Computed values

r2SCAN meta-GGA predicts that phi-Mn3Al10(10-10) has a surface energy per unit area of 1.4 J/m2.
r2SCAN meta-GGA predicts that SrMoSiO6 in P-1 has a volume per atom of 15 Å³/atom.
r2SCAN meta-GGA predicts that Mn5Ga3Ge2 in Cmcm has a volume per atom of 15 Å³/atom.
r2SCAN meta-GGA gives Be2CO4 in I-42d a computed E_g (direct) of 6.98 eV.